First-principles data

DFT (PBEsol) predicts that CsZnCdBO3Cl2 (space group R3) has an atomic volume of 24.4 Å3/atom.

DFT (PBEsol) gives Hf3Zr3C2P2 (space group Cm) an atomic volume of 15.9 Å3/atom.

PET-OMat-S (machine-learned potential) predicts that NbCo2Ni2Ag (space group Imm2) has an atomic volume of 12.8 Å3/atom.

r2SCAN meta-GGA gives Ca2PN3 (space group Cmce) an atomic volume of 12.5 Å3/atom.

r2SCAN meta-GGA gives Pt4Pd3 (space group Immm) an atomic volume of 15.1 Å3/atom.

DFT (PBEsol) predicts that YCo4Sn6 (space group I-42m) has an atomic volume of 18.4 Å3/atom.

DFT-LDA gives CaO2 (space group Immm) an atomic volume of 12.1 Å3/atom.

BEEF-vdW gives Si2Se (space group P2_1/m) an atomic volume of 24.6 Å3/atom.

r2SCAN meta-GGA predicts that Bi3As2Se2 (space group P-1) has an atomic volume of 29.4 Å3/atom.

r2SCAN meta-GGA predicts that AgCu2AsS4 (space group Fmm2) has an atomic volume of 19.4 Å3/atom.

DFT (PBEsol) predicts that Sr2Mg6Sn3 (space group P-62m) has an atomic volume of 27.5 Å3/atom.

SevenNet-0 (machine-learned potential) gives RuFeP4 (space group P2/m) an atomic volume of 13.8 Å3/atom.

DFT (PBEsol) gives DyCd (space group Pm-3m) an atomic volume of 25.7 Å3/atom.

PET-MAD-S 1.6 (machine-learned potential) predicts that Sc6Rh5Ge (space group Immm) has an atomic volume of 16.9 Å3/atom.

DFT (PBEsol) predicts that LaNi4In6 (space group I-42m) has an atomic volume of 19.1 Å3/atom.

r2SCAN-L gives Ta3Nb3Ga2N2 (space group Cm) an atomic volume of 14.5 Å3/atom.